{"compound": "Zr₅VSb₂ (zirconium vanadium antimonide)", "space_group": "I4/mcm, no. 140", "method": "DFT (r2SCAN)", "unsigned on-site spin magnetic moment (V, w/ SOC) [μB]": 0.98}
{"compound": "CsKLi₄Sb₂ (cesium potassium lithium antimonide)", "space_group": "Pmm2, no. 25", "method": "r2SCAN+rVV10", "average volume of cesium atoms by Bader partitioning [Å3]": 43.6, "average volume of potassium atoms by Bader partitioning [Å3]": 27.8, "average volume of lithium atoms by Bader partitioning [Å3]": 4.4, "average volume of antimony atoms by Bader partitioning [Å3]": 73.7}
{"compound": "LiCu₂BP₂O₁₀H₂", "space_group": "C2/c, no. 15", "method": "r2SCAN+U", "magnetic moment [Bohr magnetons per atom]": 0.11}
{"compound": "Bi₂NiTiO₆ (bismuth nickel titanium oxide)", "space_group": "R3, no. 146", "method": "r2SCAN+U", "average spin moment per Ni atom including induced moments [μB]": 2}